We ran PET-OMAD-S (machine-learned potential) on chalcopyrite AIS [I-42d, #122] and found that its ΔE$_f$ is -0.4 eV/atom.
When yttrium orthoaluminate (YAlO$_3$) [R32, #155] is calculated with GGA-PBEsol, the ΔE$_f$ is -3.2 eV/atom. Measurements on YAlO3 (perovskite, Pnma) find a formation enthalpy of -1813.4 kJ/mol (298 K).
We ran r²SCAN on a nanosheet of BiSbTe$_3$ [P2$_1$/m, #11] (1 layer) (remark: doubtful: it includes the strain energy of another functional's geometry) and found that its ΔE$_f$ is -0.2 eV/atom.
When CsKAgBiI$_2$Br$_4$ [I-4m2, #119] is calculated with WC (remark: doubtful: it includes the strain energy of another functional's geometry), the ΔE$_f$ is -1.1 eV/atom.
When Ga$_2$BiSe$_4$ [P4/nnc, #126] is calculated with LDA (remark: doubtful: it includes the strain energy of another functional's geometry), the ΔE$_f$ is -0.5 eV/atom.
We ran revPBE on IrCuAl$_2$ [P6$_3$mc, #186] (remark: doubtful: it includes the strain energy of another functional's geometry) and found that its ΔE$_f$ is -0.5 eV/atom.
We ran r²SCAN on Li2BaMgAs2O8 [P-3] (remark: doubtful: it includes the strain energy of another functional's geometry) and found that its ΔE$_f$ is -2.3 eV/atom.
We ran BLYP on Ta$_2$NbCN$_2$ [Amm2, #38] (remark: doubtful: it includes the strain energy of another functional's geometry) and found that its ΔE$_f$ is -1.0 eV/atom.